DFT results

According to strained cells' levels (r2SCAN, without spin-orbit coupling), Tl₂Ni₂O₇ (space group Imma) has an electron deformation potential of 3.5 eV.
According to r²SCAN, Au (space group P-3c1) has a calculated electronic band gap of 0.00 eV. When Au (phase not stated) is measured, the band gap is 0 eV (a metal, no gap).
According to r²SCAN, the (111) surface of Ca₂HgGe (space group Fm-3m) has a surface energy of 0.66 J m-2.
At the derived from Eliashberg theory (on r2SCAN's linear response, with PBEsol's spin-orbit correction) level, WMo₂Tc (space group Fm-3m) (spin-orbit: if heavy) shows a pair-breaking current density in the absence of defects of 439 MA/cm².
At the r²SCAN level, the (001) surface of TaNbNi₆ (space group Pmm2) (no spin) shows a surface energy of 2.39 J m-2.
According to GGA-PBEsol, Mg3GaN (space group Pm-3m) has a crystallographic density Dx of 3.36 g cm⁻³, an energy above the lowest-energy combination of other phases of 72 meV/atom and a DOS at the Fermi level of 0.30 per eV per atom.
At the r2SCAN+U level, VSiO3 (space group R-3) shows a volume per atom of 9.2 Å^3/atom.
According to r²SCAN, the (210) surface of BeSiP₂ (space group P-4m2) has a surface energy of 1.36 J m-2.
According to r²SCAN, the (10-1) surface of FeNiSi2 (space group P21) has a vacuum work function of 5.02 eV.
At the HSE level, Si₅As₂ (space group C2/m) (temperature: 300) shows a lattice thermal conductivity along the c axis at room temperature (BTE, HSE06) of 21.67 W/m-K.
According to r2SCAN+D4, C8H8BNF2 (space group P21) has an E_form of -0.21 eV/atom.
According to r²SCAN, Li₂Ba₄SrGa₂P₄H₂S₂ (space group Pm) has a modulus of rigidity (G) of 30 GPa and a Young's modulus of 73 GPa.
According to r2SCAN+rVV10, Rb₂BaSnTe₄ (space group I-42m) has a volume per atom of 39.1 Å^3/atom.
At the r2SCAN+U level, Ni2CrVO6 (space group R3) shows a net magnetic moment μ of 0.10 μ_B/atom.
According to r2SCAN+rVV10, NbOCl (space group R3m) has a net magnetic moment μ of 0.00 μ_B/atom.
At the HSE06 with spin-orbit coupling where it matters, at 300 K level, Zn₃InNS₃ (space group R3m) shows an electron density-of-states effective mass (HSE06) of 0.18 m0.
At the r²SCAN level, Tm₃S₄ (space group C2/m) shows an E_form of -2.32 eV/atom.
At the HSEsol level, K₄Zn₇Sn₆Sb₁₀ (space group R3c) shows a calculated minimum direct band gap of 0.92 eV, a calculated Eg (with SOC) of 0.44 eV and a crystallographic density Dx of 5.26 g cm⁻³.
At the r²SCAN level, Sc₄O₅F₂ (space group I4cm) shows a bulk modulus K of 152 GPa.
At the phonons alone in r2SCAN, at 300 K level, Ac₃GeSe₂ (space group Immm) shows a r2SCAN electron mean free path at room temperature of 10.5 nm.
At the Boltzmann equation in r2SCAN level, GaAl₃O₆ (space group P-1) shows a r2SCAN BTE coherent share of κ_lat at room temperature of 2.60 %, a max/min LTC anisotropy at room temperature (DFT-r2SCAN + BTE) of 1.27, a lattice thermal conductivity along the least conductive direction at room temperature (BTE, r2SCAN) of 19.24 W/m-K, an average phonon linewidth-to-frequency ratio at room temperature from the Boltzmann transport equation with r2SCAN of 0.82 %, a direction-averaged lattice contribution to the thermal conductivity at room temperature from Boltzmann transport theory at the r2SCAN level of 22.27 W/m-K and an isotropically averaged lattice contribution to the thermal conductivity for a crystallite size of 20 nm at room temperature (DFT, r2SCAN) of 6.7 W/m-K.
At the r2SCAN+U level, W₃Si₂O₁₃ (space group P-1) shows an ε(0) of 40.9.
According to Boltzmann equation in r2SCAN+rVV10, with Al's mass set to 69.7, PtAl₂Te₄ (space group I4/m) (temperature: 300, mass of: Al, mass: 69.7) (remark: relaxed again to a volume 9% larger than its try's) has a relative coherence contribution to the lattice thermal conductivity at room temperature (BTE, r2SCAN, one element's mass changed) of 0.55 %, a four-phonon contribution to the total scattering rate of heat-carrying phonons at room temperature with one element's mass modified (BTE, r2SCAN) of 5.3 %, a phonon mean free path at 50% cumulative lattice thermal conductivity at room temperature (BTE, r2SCAN, one element's mass changed) of 83.1 nm, a κL along a at room temperature (BTE, r2SCAN, one element's mass modified) of 6.53 W/m-K, a b-axis lattice thermal conductivity at room temperature (BTE, r2SCAN) with the atomic mass of one element changed of 6.53 W/m-K and a phonon thermal conductivity in the c direction at room temperature from the BTE with r2SCAN force constants and one element assigned a different mass of 6.20 W/m-K.
According to r²SCAN, HfSnS₃ (space group P2₁/c) has a bulk modulus K of 37 GPa.